- Cs$_3$(B$_{12}$H$_{12}$)At (R$\bar{3}$m): r²SCAN effective mass of holes in the a–b plane 1.6 m_e, effective hole mass along the crystallographic c axis 1.8 m_e
- C$_{15}$H$_{16}$Cl$_2$N$_2$Pd (P$\bar{1}$): r2SCAN+rVV10 conduction-band density-of-states effective mass 8.2 m_e, effective conduction band density of states (300 K) 5.9e+20 per cm³, spacing of the two lowest CBs 0.07 eV, hole effective mass m$_h$* 18 m_e, density-of-states mass m$_d$* for holes 13 m_e, effective density of states for holes at T = 300 K 1.1e+21 per cm³
- La$_3$SbN$_2$ (Pmmn): r²SCAN heat of formation -1.55 eV per atom
- ScMgRhIr (F$\bar{4}$3m): r²SCAN reflectivity for light of wavelength 450 nm 42 %, reflectivity for light of wavelength 550 nm 56 %, reflectivity for light of wavelength 633 nm 59 %, reflectivity for light of wavelength 650 nm 59 %
- Ti4MnCo (P4/mmm): r²SCAN unscreened intraband plasma energy 4.02 eV, smallest principal Drude plasma energy ħω_p 3.02 eV, lowest plasmon energy ħω_pl 16.35 eV, solar absorptance α$_s$ (opaque) 43 %, luminous transmittance of a 10 nm thick film 20 %, width of the hyperbolic region 0.00 eV
- K2NaLaF6 (P2_1/c, #14): HSE06 calculated energy gap 8.62 eV
- MgZn(SO$_4$)$_2$ (P2$_1$/c): r2SCAN + SOC spin splitting ΔE$_{VB}$ 0.00 meV, valence-band spin-splitting strength α$_v$ 0.00 eV Å, magnitude of the conduction-band spin splitting 0.00 meV, coefficient α of the linear-in-k spin splitting in the conduction band 0.00 eV Å
- Pd$_2$InSb (P$\bar{6}$m2): r²SCAN ρλ product along the least favorable axis 18.2 ×10⁻¹⁶ Ω m²
- Y$_4$AsS$_2$ (C2/m): r²SCAN reflection dip wavelength λ$_{dip}$ 440 nm, reflectance at the dip minimum 30 %
- Ag$_4$Br$_2$Cl$_5$ (P$\bar{1}$): r2SCAN+rVV10 average Bader volume of Ag 18.8 Å³, average Bader volume of Br 30.4 Å³, average Bader volume of Cl 27.4 Å³
- Y$_2$Ni$_7$Al$_{12}$ (P$\bar{6}$): r²SCAN shear modulus μ 56.3 GPa, Young's modulus E 147 GPa, Poisson's ratio ν 0.31, mass density 4.90 g/cc, hydrostatic bulk modulus 127 GPa, universal anisotropy index (5G_V/G$_R$ + K$_V$/K$_R$ − 6) 0.67
- Na$_2$MnIr$_2$S$_6$ (C2/m): HSE06 calculated minimum vertical gap between the valence and conduction bands 1.04 eV, calculated band-gap energy (incl. SOC) 0.85 eV
- Pt$_4$Zn$_3$In (I4/mmm): r²SCAN number of 5p electrons per indium atom in filled states 2.6, E$_F$-referenced center of mass of the occupied In 5p partial DOS -4.75 eV
- Y$_4$ZnIn (P4/mmm): r²SCAN density of electronic states at ε$_F$ 0.62 per eV per atom
- C$_{16}$H$_{12}$CoO$_6$ (P2$_1$/c): r2SCAN+rVV10 bulk modulus K 29 GPa
- SrPdScSe3 (Cmcm): r²SCAN Pd–Se nearest-neighbor distance 2.48 Å, Sc–Se nearest-neighbor distance 2.78 Å, Sr–Se nearest-neighbor distance 3.14 Å
- Li2CeScSe4 (P2/m): r²SCAN effective density of states for holes at T = 300 K 1.2e+21 per cm³, splitting between the top valence band and the next same-spin band 1.40 eV, energy spacing ΔE between the α- and β-spin valence-band tops 1.44 eV
- Ti10Al3Sb3 (P-62m): r²SCAN Drude plasma energy ħΩ_p 2.19 eV, v$_F$,rms 2.36 ×10⁵ m/s, product of resistivity and mean free path 25.3 ×10⁻¹⁶ Ω m², ħω_p,min 1.85 eV, maximum Drude plasma frequency 2.76 eV, product of bulk resistivity and mean free path (ρ$_{0λ}$) along the optimal axis 17.5 ×10⁻¹⁶ Ω m²
- Sr2CaPt4Sn3 (P-4m2): r²SCAN number of 5d electrons per platinum atom in filled states 9.3, E$_F$-referenced center of mass of the occupied Pt 5d partial DOS -3.23 eV, number of 5s electrons per tin atom in filled states 1.6, E$_F$-referenced center of mass of the occupied Sn 5s partial DOS -7.77 eV, number of 5p electrons per tin atom in filled states 3.1, E$_F$-referenced center of mass of the occupied Sn 5p partial DOS -3.12 eV
- LiAl$_2$Br$_8$ (C2/m): r2SCAN+rVV10 lithium electric field gradient (V$_{zz}$) 0.09 ×10²¹ V/m², η of the EFG at Li 0.16, absolute value of the nuclear quadrupole coupling constant of lithium 0.085 MHz, highest ν$_{NQR}$(Li) 0.043 MHz, aluminum electric field gradient (V$_{zz}$) 0.49 ×10²¹ V/m², η of the EFG at Al 0.84
- La$_2$GaAs (Cmcm): r2SCAN+rVV10 σ$_{abs}$/V for a small spherical nanoparticle in water at λ = 400–700 nm 14 μm²/μm³, σ$_{abs}$/V for a small spherical nanoparticle in water at λ = 700–1350 nm 5.9 μm²/μm³
- ErOF (R-3m): r²SCAN cell volume per atom 12.6 Å³ per atom
- magnesium metavanadate (C2/m): r2SCAN shifted to the HSE06 gap n (λ = 589 nm, E at 16° to c) 2.06, n (E ∥ b, λ = 589 nm) 2.06, 589 nm refractive index along an indicatrix axis inclined at 25° to a 2.20
- Ba$_2$Cu$_2$AmNbO$_8$ (P4/mmm): r2SCAN+U number of 5p electrons per barium atom in filled states 5.9, DOS-weighted average of E − E$_{VBM}$ over occupied Ba 5p states -12.35 eV, number of 3d electrons per copper atom in filled states 9.3, DOS-weighted average of E − E$_{VBM}$ over occupied Cu 3d states -4.50 eV, number of 6d electrons per americium atom in filled states 1.2, DOS-weighted average of E − E$_{VBM}$ over occupied Am 6d states -4.35 eV